DFT results

HBr-modified a-HfO2 (7.5 HBr per nm² added to the bare surface), recoil ejection of HfBr3 from the surface, kick along the outward normal to the group HfBr3 as a whole, which has 2 Hf-Br and 1 Hf-O bonds to the surface and whose Hf lies 1.29 Å below the highest atom, 1.19 nm² cell at 0 K by r²SCAN molecular dynamics (remark: not checked against measurements; a learned potential made the glass) → estimated outward translational kinetic energy of emitted HfBr3(OH) far from the surface, given a recoil of 5.974 eV 2.69 eV, estimated outward translational kinetic energy of emitted HfBr3(OH) far from the surface, given a recoil of 9.957 eV 6.59 eV